Computed values

r2SCAN meta-GGA gives hexagonal tungsten phosphide [P-6m2] (remark: doubtful: it includes the strain energy of another functional's geometry) a ΔEf of -0.4 eV/atom.